DFT results

An O atom (bonded to 1 In, 1 Ga and 1 Zn at 1.82 to 2.05 Å) in amorphous InGaZnO<sub>4</sub> with a low mass density of 4.75 g cm⁻³ (no defects, quench #3) was studied in LAK on r2SCAN geometries (remark: such values missed their lab check; a learned potential made the glass), where its C_Q(¹⁷O) equals 4.41 MHz.